Computed values

[B(C4H4O6)(OH)2]⁻ anion in water, tetrahedral, singlet, ligand bound by 1 alcohol O and 1 carboxyl O, protonated at alcohol O and carboxyl O; ligand, in any protonation state: L-tartrate / ωB97M-V/SMD//B3LYP-D4 with no outer waters / Wiberg bond order from B to the ligand's alcohol O: 0.69 / Wiberg bond order between boron and the coordinated carboxyl oxygen: 0.62 / minimum boron–hydroxide Wiberg bond index: 0.80 / max. WBI(B–OH): 0.89